Simulation summary

Crystal, Case, Theory, Remark, ⁷³Ge isotropic HF parameter a [MHz], ⁷³Ge dipolar hyperfine constant T (A∥ = a_iso + 2T) [MHz]
zinc-blende Si0.5Ge0.5, "V_Ge–V_Si complex, an ordered alloy, charge -2, spin 1, about Cs symmetry, nucleus: Ge with 3 Si at 2.41 to 2.44 Å, 3.41 Å from the atom with the most spin", DD-PBE0 on HSE06 geometries, the isotropic part lacks core polarization, -96.2, -4.33
argutite (germanium(IV) oxide), "F_O–V_Ge complex, charge -2, spin 1/2, about Cs symmetry, nucleus: Ge with 6 O at 1.77 to 1.95 Å, 3.36 Å from the atom with the most spin, mean of 2 alike", DFT-HSE06, the isotropic part lacks core polarization, 0.97, -0.08